* SnV2O6 [C2/m]: r2SCAN (remark: has imaginary modes) largest imaginary phonon frequency -298 cm⁻¹
* Ca4GaNbO8 [P21/c]: r2SCAN (remark: has imaginary modes) largest imaginary phonon frequency -54 cm⁻¹, phonon cut-off frequency ν_max 835 cm⁻¹, highest longitudinal-optic mode frequency at the Brillouin zone centre 835 cm⁻¹
* InCrTaO6 [P42nm]: r2SCAN+U (remark: has imaginary modes) largest imaginary phonon frequency -30 cm⁻¹, phonon cut-off frequency ν_max 824 cm⁻¹
* Ag2CuPSe4 [I-4]: r2SCAN (remark: has imaginary modes) largest imaginary phonon frequency -12 cm⁻¹, phonon cut-off frequency ν_max 389 cm⁻¹, highest longitudinal-optic mode frequency at the Brillouin zone centre 376 cm⁻¹
* CsBaVF6 [Imma]: r2SCAN+U (remark: has imaginary modes) largest imaginary phonon frequency -38 cm⁻¹, phonon cut-off frequency ν_max 590 cm⁻¹, highest longitudinal-optic mode frequency at the Brillouin zone centre 586 cm⁻¹
* BaF2 [P63/mmc]: r2SCAN (remark: has imaginary modes) largest imaginary phonon frequency -109 cm⁻¹, phonon cut-off frequency ν_max 404 cm⁻¹, highest longitudinal-optic mode frequency at the Brillouin zone centre 404 cm⁻¹; vs measured: BaF2 (Fm-3m): zone-centre LO phonon = 326 cm⁻¹ (infrared absorption)
* ScIn2F6 [P-1]: r2SCAN (remark: has imaginary modes) largest imaginary phonon frequency -71 cm⁻¹
* Pb2TiO4 [Pnma]: r2SCAN (remark: has imaginary modes) largest imaginary phonon frequency -96 cm⁻¹, phonon cut-off frequency ν_max 757 cm⁻¹, highest longitudinal-optic mode frequency at the Brillouin zone centre 757 cm⁻¹
* Bi3GaO6 [P21/c]: r2SCAN (remark: has imaginary modes) largest imaginary phonon frequency -81 cm⁻¹, phonon cut-off frequency ν_max 573 cm⁻¹, highest longitudinal-optic mode frequency at the Brillouin zone centre 562 cm⁻¹
* La6BO6N3 [Cmcm]: r2SCAN (remark: has imaginary modes) largest imaginary phonon frequency -50 cm⁻¹, phonon cut-off frequency ν_max 1131 cm⁻¹, highest longitudinal-optic mode frequency at the Brillouin zone centre 1131 cm⁻¹
* CaPb5Br12 [C2/m]: r2SCAN+rVV10 (remark: has imaginary modes) largest imaginary phonon frequency -18 cm⁻¹, phonon cut-off frequency ν_max 212 cm⁻¹, highest longitudinal-optic mode frequency at the Brillouin zone centre 209 cm⁻¹
* YRhIn [P-62m]: r2SCAN (remark: has imaginary modes) largest imaginary phonon frequency -21 cm⁻¹, phonon cut-off frequency ν_max 197 cm⁻¹